Density: calculated and measured

CuAl2O4 (Fd-3m)
- calculated, DFT-PBE: 4.425 g/cm³
- calculated, DFT-r2SCAN: 4.57 g/cm³
- calculated, DFT-PBEsol: 4.564 g/cm³
- lab: 4.625 g/cm³ (spinel, X-ray density)
- lab: 4532 kg/m³, or 4.532 g/cm³ (293 K)

Th2Se5 (P42/nmc)
- calculated, rev-vdW-DF2: 8.37 g/cm³
- lab: 8.21 g/cm³ (tetragonal, directly measured, not X-ray)
- lab: 8.34 g/cm³ (tetragonal, calculated from X-ray cell)

Na2S2O7 (P-1)
- calculated, DFT-r2SCAN: 2.64 g/cm³
- lab: 2.658 g/cm³
- lab: 2.7 g/cm³
- lab: 2.66 g/cm³ (298 K)

rock-salt GeTe (Fm-3m)
- calculated, DFT (LDA): 6.586 g/cm³
- lab: 6.14 g/cm³ (halite)
- lab: 6.16 g/cm³ (cubic, 298 K)

MgBr2 (P-3m1)
- calculated, r2SCAN+rVV10: 3.85 g/cm³
- calculated, rev-vdW-DF2: 3.832 g/cm³
- calculated, optB86b-vdW: 3.82 g/cm³
- lab: 3.72 g/cm³ (given as specific gravity)
- lab: 3.7 g/cm³ (298 K)

Mg(NO3)2·2H2O (P21/c)
- calculated, r2SCAN+rVV10: 2.16 g/cm³
- lab: 2.0256 g/cm³ (298 K)
- lab: 2.03 g/cm³

BaAg2SiSe4 (I-42m)
- calculated, DFT-HSE06: 5.46 g/cm³
- calculated, DFT-r2SCAN: 5.5 g/cm³
- calculated, r2SCAN+rVV10: 5.63 g/cm³
- lab: 5.631 g/cm³ (tetragonal, calculated from X-ray cell)

Ta4FeP (P4/mcc)
- calculated, DFT-r2SCAN: 14.37 g/cm³
- calculated, DFT-PBEsol: 14.58 g/cm³
- lab: 14.45 g/cm³ (Nb4CoSi type, X-ray density, X-ray diffraction)

YAl2 (Fd-3m)
- calculated, DFT-PBEsol: 3.988 g/cm³
- calculated, DFT-PBE: 3.888 g/cm³
- calculated, DFT-r2SCAN: 3.92 g/cm³
- lab: 3.933 g/cm³ (X-ray density)

NaClO2 (C2/c)
- calculated, DFT-r2SCAN: 2.55 g/cm³
- calculated, DFT-HSE06: 2.411 g/cm³
- calculated, DFT-PBE: 2.3 g/cm³
- lab: 2.468 g/cm³
- lab: 2.5 g/cm³

MgP4O6Cl10 (P-1)
- calculated, r2SCAN+rVV10: 2.13 g/cm³
- lab: 2.04 g/cm³ (single crystal, X-ray density, X-ray diffraction)

FeGe2 (I4/mcm)
- calculated, DFT-r2SCAN: 7.77 g/cm³
- calculated, DFT-PBE: 7.72 g/cm³
- calculated, DFT-PBEsol: 8.1 g/cm³
- lab: 7.7 g/cm³ (tetragonal)

chondrodite Mg5Si2O8F2
- calculated, derived from the RPA on the volume (on r2SCAN's orbitals): 3.204 g/cm³
- calculated, DFT-r2SCAN: 3.21 g/cm³
- calculated, r2SCAN+rVV10: 3.24 g/cm³
- lab: 3.21 g/cm³ (chondrodite)
- lab: 3.136 g/cm³ (chondrodite, 298 K, X-ray diffraction)
- lab: 3.18 g/cm³ (chondrodite, X-ray density)

MnSO4·4H2O (P21/c)
- calculated, r2SCAN+U+rVV10: 2.33 g/cm³
- lab: 2.261 g/cm³ (monoclinic, 288 K, pycnometry)
- lab: 2.25 g/cm³
- lab: 2.26 g/cm³ (monoclinic, 298 K)
- lab: 2.2 g/cm³ (monoclinic)

CrS (P63/mmc)
- calculated, DFT-PBEsol: 5.246 g/cm³
- calculated, DFT-r2SCAN: 4.37 g/cm³
- lab: 4.85 g/cm³ (hexagonal)

LaMnO3 (Pnma)
- calculated, DFT-PBE: 6.55 g/cm³
- calculated, DFT-r2SCAN: 6.68 g/cm³
- calculated, DFT-HSE06: 6.52 g/cm³
- lab: 6600 kg/m³, or 6.6 g/cm³ (298 K, from lattice constants)
- lab: 6.57 g/cm³